DFT results

formula & symmetry & system & functional & result & experimental value \\
\hline
rock salt BaSe & Fm$\bar{3}$m & - & HSE06@PBE & theoretical band gap 2.79 eV & band gap = 3.7 eV \\
ordered Ge$_{0.5}$Si$_{2.5}$N$_{4}$ & Pm & neutral Si vacancy (site 2 of 5), calculated in a cell of 28 atoms & GGA-PBE & mean outward shift of the defect site's first shell of neighbours 0.121 Å; largest shift of a host atom 0.165 Å & - \\